Ba3FeTa2O9 (P-3m1), -1.5% biaxial strain in the (0001) plane / r2SCAN / maximum local spin moment: 3.675 Bohr magnetons / ΔE vs. the undeformed cell: 6.213 meV/atom / average in-plane normal stress (+ tensile, − compressive): -4.979 GPa
Na3CrH6 (C2/m, no. 12) / r2SCAN / maximum local spin moment: 2.980 Bohr magnetons / median of the energy distribution of optical transitions: 6.759 eV